DFT results

Calculations on a nanosheet of ordered In₀.₅Ga₀.₅S (double layer, interlayer rotation 180°, S–S eclipsed across the interface) with PBE+D3(BJ) yield a bilayer binding energy of 0.185 J/m². With LAK, we obtain for cesium magnesium bromide (space group P6₃/mmc) a mean atomic volume of 32.9 Å3/atom. With DFT-PBE, we obtain for Ni₂InSb (space group Pmn2₁) an a-axis lattice constant of 3.784 Å, a b of 5.997 Å, a c-axis length of 6.024 Å, a density of 8.600 g/cm^3, a mean nearest-neighbour (NN) spacing of 2.557 Å and a mean nearest-neighbour (NN) distance of nickel for a coordination number of 9 of 2.723 Å. With DFT (LDA), we obtain for Ir₄Pd₃Au₃ (space group Pmmn) (periodic 2/2 multilayer) a DOS within ~0.4 eV of EF of 1.255 states/eV per atom. Calculations on a nanosheet of gallium selenide (2L, θ = 180°, Se atop Ga) with PBE+D3(BJ) yield an E_vac − E_CBM of 3.95 eV. With WC, we obtain for CoNiPtCu₃ (space group P3m1) (periodic 1/1 multilayer) a DOS within ~0.4 eV of EF of 0.730 states/eV per atom, a spin polarization near the Fermi level of -52.30 % and a maximum site-projected spin moment of 1.770 μB. Calculations on ordered Hf₀.₅Ti₀.₅GeSi (space group F222) (periodic 1/1 multilayer) with DFT-PBE yield a DOS within ~0.4 eV of EF of 0.356 states/eV per atom. With PBE+D3(BJ), we obtain for a nanosheet of indium monoselenide (untwisted bilayer, Se facing a hollow of the other layer) a bilayer binding energy of 0.295 J/m². With rev-vdW-DF2, we obtain for a nanosheet of CrPCl (double layer, interlayer rotation 180°, P–P eclipsed across the interface) an a-axis lattice constant of 3.467 Å, a mean nearest-neighbour (NN) spacing of 2.353 Å, a thickness d from the bottommost to the topmost atom of 8.345 Å and a centre-to-centre interlayer spacing of 5.737 Å. Calculations on a nanosheet of CdInAlS₄ (bilayer, one layer rotated by 180°, S over deeper-lying S) with HSE06@PBE yield a calculated minimum vertical band gap of 1.874 eV. Calculations on TaWS4 (space group P-6m2) with DFT-PBE yield a DOS within ~0.4 eV of EF of 0.327 states/eV per atom. With DFT-HSE06, we obtain for a nanosheet of Zn₂PBr a calculated band-gap energy of 1.27 eV. With revPBE, we obtain for PbFCl-type BaFBr an electron band mass of 0.58 mₑ. With DFT-PBE, we obtain for ordered W₀.₅Mo₀.₅Se₂ (space group P6̄m2) (remark: doubtful: it includes the strain energy of another functional's geometry) an E_form of -0.59 eV atom⁻¹. Calculations on a sheet of WSeTe (two layers, parallel, Se over a hollow) with PBE+D3(BJ) yield a calculated minimum vertical band gap of 0.860 eV. With r²SCAN+rVV10, we obtain for a sheet of BiSbSe2Te (two layers, turned 180°, Se over Se) an E_vac − E_CBM of 4.70 eV.